DFT results

r²SCAN on r²SCAN+rVV10 geometries predicts that a freestanding (001)-oriented HfO2 thin film 6 cation layers thick, cut from the ferroelectric orthorhombic Pca2_1 phase (polar c axis, +1.5% in-plane biaxial strain, unpassivated, face labels refer to the polarization before relaxation) (remark: not checked against measurements) has an energy of the corresponding bulk at the same strain with respect to unstrained monoclinic (P21/c) bulk of 77.1 meV per cation.
HSE06 on r²SCAN+rVV10 geometries predicts that a freestanding (001)-oriented Hf0.5Zr0.5O2 thin film 6 cation layers thick, cut from the ferroelectric orthorhombic Pca2_1 phase (polar axis c, Hf and Zr in alternate planes, at +3% biaxial strain, with 1 × (OH⁻ added on the positive face and H⁺ added on the negative face) per 28 Å² cell) (remark: not checked against measurements) has an energy of the corresponding bulk at the same strain with respect to unstrained monoclinic (P21/c) bulk of 146.0 meV per cation.